Calculated properties

Ca3ZnIn4N4 [I4mm] by AM05 (remark: doubtful: it includes the strain energy of another functional's geometry) => E_f -0.4 eV/atom
RuCu₅ [C2/m, #12] by rMS-RPBEl (remark: doubtful: it includes the strain energy of another functional's geometry) => E_f 0.1 eV/atom
MgHg2SeTe2 [Cm] by DFT-r2SCAN => E_f -0.5 eV/atom
Ba2ZnAl [R3m] by PET-MAD-S 1.6 (machine-learned potential) => E_f -0.2 eV/atom
KRh₂As₂ [I4/mmm, #139] by PET-OMat-S (machine-learned potential) => E_f -0.6 eV/atom
CoIr₅Cu₂Al₆ [Pm, #6] by DFT-r2SCAN (remark: doubtful) => E_f -0.2 eV/atom
FeCoPt₃Ni₄ [Cm, #8] by DFT-PBEsol => E_f -0.1 eV/atom
InLaSe₃ [P2₁/m, #11] by DFT-HSE06 => E_f -1.4 eV/atom
ThCuPO [P4/nmm, #129] by DFT-HSE06 (remark: doubtful: it includes the strain energy of another functional's geometry) => E_f -2.1 eV/atom
Ta₂Nb₂SeS₁₁ [Pm, #6] by HSE06+D3(BJ) (remark: doubtful: it includes the strain energy of another functional's geometry) => E_f -1.0 eV/atom
KCdFCl₂ [P2₁/m, #11] by DFT-HSE06 => E_f -1.9 eV/atom
SnPb₃Se₄ [Cm, #8] by r²SCAN-L (remark: doubtful: it includes the strain energy of another functional's geometry) => E_f -0.6 eV/atom